Computed values

Formula  Space group  Method  Surface energy γ [J/m²]
orthorhombic SrCoO2(111) slab  #63  DFT (r2SCAN)  0.87